HSE06 gives substitutional Ca on the Ga site next to substitutional Zr on the Ga site in beta-gallium oxide in C2/m (charge +1, spin 1/2, on the Ga site with 6 O at a mean 2.00 Å and the Ga site with 6 O at a mean 2.00 Å, about C1 symmetry) a sum of Ca atomic spin populations of 0.00 electrons, a sum of Ga atomic spin populations of -0.01 electrons, a sum of O atomic spin populations of 1.02 electrons and a sum of Zr atomic spin populations of 0.00 electrons.